Calculated properties

Ti3SnO8 (No. 3) / HSE / ΔE_mix vs. Pbcn TiO2 and Pbcn SnO2: 13.11 meV/atom